First-principles data

Compound & Symmetry & Case & Method & Remark & Result \\
\hline
HfZrO4 & Pc & Ta on Hf's site next to a vacancy of O, polar orthorhombic phase, Hf and Zr in alternate (001) planes, charge -1, on the O site with 2 Hf at 2.12 to 2.24 Å and 2 Zr at 2.15 to 2.26 Å & r2SCAN & such values missed their lab check & initial-state O 1s core-level binding-energy shift relative to the perfect crystal (single atom 2.0 Å from the defect center, lower value of the 2 inequivalent sites at that distance) 0.32 eV; initial-state ΔE$_{B}$(O 1s) w.r.t. perfect crystal (one atom at r = 2.0 Å from defect center, higher-valued of 2 site types at this r) 0.48 eV; defect-induced change in the 1s binding energy of one oxygen atom 2.2 Å from the center of the defect (initial-state model, relative to the perfect crystal) 0.03 eV; defect-induced change in the 1s binding energy of one oxygen atom 2.6 Å from the center of the defect (initial-state model, relative to the perfect crystal) -0.06 eV; defect-induced change in the 1s binding energy of one oxygen atom 3.1 Å from the center of the defect (initial-state model, relative to the perfect crystal) -0.13 eV; initial-state ΔBE(O 1s) w.r.t. perfect crystal (one atom at r = 3.2 Å from defect center, 3rd highest value of 3 site types at this r) -0.37 eV \\
monoclinic HfO2 & P21/c & Br on O's site, charge -1, on the O site with 3 Hf at 2.04 to 2.14 Å & r2SCAN & such values missed their lab check & defect-induced change in the 1s binding energy of one oxygen atom 2.6 Å from the center of the defect (initial-state model, relative to the perfect crystal) -0.39 eV; initial-state O 1s core-level binding-energy shift relative to the perfect crystal (single atom 2.7 Å from the defect center, lower value of the 2 inequivalent sites at that distance) -0.31 eV; initial-state ΔE$_{B}$(O 1s) w.r.t. perfect crystal (one atom at r = 2.7 Å from defect center, higher-valued of 2 site types at this r) -0.01 eV; initial-state ΔBE(O 1s) w.r.t. perfect crystal (one atom at r = 2.9 Å from defect center, 3rd highest value of 3 site types at this r) -0.36 eV; oxygen 1s initial-state chemical shift in binding energy, referenced to the perfect lattice, for the atom with the 2nd highest value among 3 distinct kinds lying 2.9 Å from the centre of the defect -0.10 eV; initial-state O 1s BE shift vs. pristine bulk (one atom at 2.9 Å from the defect center, highest-valued of 3 distinct environments there) 0.05 eV \\
m-zirconia & - & ($\mathrm{N_{O}}$ + $\mathrm{Ca_{Zr}}$) complex, charge state +3, at the O site coordinated by 3 Zr at 2.05–2.16 Å & r2SCAN & such values missed their lab check & initial-state contribution to the O 1s XPS binding-energy shift from the pristine crystal, averaged over 2 atoms 3.3 Å from the defect centre 0.59 eV; defect-induced change in the 1s binding energy of one oxygen atom 3.4 Å from the center of the defect (initial-state model, relative to the perfect crystal) 0.67 eV; defect-induced change in the 1s binding energy of one oxygen atom 3.5 Å from the center of the defect (initial-state model, relative to the perfect crystal) 0.58 eV; defect-induced change in the 1s binding energy of one oxygen atom 3.8 Å from the center of the defect (initial-state model, relative to the perfect crystal) 0.05 eV; defect-induced change in the 1s binding energy of one oxygen atom 4.1 Å from the center of the defect (initial-state model, relative to the perfect crystal) 0.85 eV; initial-state contribution to the O 1s XPS binding-energy shift from the pristine crystal, averaged over 2 atoms 4.4 Å from the defect centre 0.86 eV \\
beta-gallium oxide & No. 12 & ($\mathrm{Ge_{Ga}}$ + $\mathrm{F_{O}}$) complex, charge state 0, O site with 3 Ga neighbours at 1.84–1.94 Å and Ga site with 4 O neighbours at 1.84–1.87 Å & r2SCAN & such values missed their lab check & defect-induced change in the 1s binding energy of one oxygen atom 3.4 Å from the center of the defect (initial-state model, relative to the perfect crystal) -0.19 eV; initial-state O 1s core-level binding-energy shift relative to the perfect crystal (single atom 3.5 Å from the defect center, lower value of the 2 inequivalent sites at that distance) -0.25 eV; initial-state ΔE$_{B}$(O 1s) w.r.t. perfect crystal (one atom at r = 3.5 Å from defect center, higher-valued of 2 site types at this r) 0.09 eV; defect-induced change in the 1s binding energy of one oxygen atom 3.6 Å from the center of the defect (initial-state model, relative to the perfect crystal) 0.00 eV; defect-induced change in the 1s binding energy of one oxygen atom 4.5 Å from the center of the defect (initial-state model, relative to the perfect crystal) 0.19 eV; defect-induced change in the 1s binding energy of one oxygen atom 5.6 Å from the center of the defect (initial-state model, relative to the perfect crystal) -0.18 eV \\
hexagonal lanthanum oxide & No. 164 & ($\mathrm{Hf_{La}}$ + $\mathrm{Ge_{La}}$) complex, in the q = +2 charge state & r2SCAN & such values missed their lab check & defect-induced change in the 1s binding energy of one oxygen atom 0.9 Å from the center of the defect (initial-state model, relative to the perfect crystal) 1.12 eV; defect-induced change in the 1s binding energy of one oxygen atom 2.2 Å from the center of the defect (initial-state model, relative to the perfect crystal) 0.96 eV; initial-state contribution to the O 1s XPS binding-energy shift from the pristine crystal, averaged over 2 atoms 2.5 Å from the defect centre 0.39 eV; average initial-state O 1s core-level shift (CLS, binding-energy scale) from pristine bulk for 2 atoms in the shell 3.0 Å from the defect center, lower in value of the shell's 2 environments 0.47 eV; initial-state ΔE$_{B}$(O 1s) w.r.t. perfect crystal (avg. of 2 atoms at r = 3.0 Å from defect center, higher-valued of 2 site types at this r) 1.14 eV; defect-induced change in the 1s binding energy of one oxygen atom 3.8 Å from the center of the defect (initial-state model, relative to the perfect crystal) 0.68 eV \\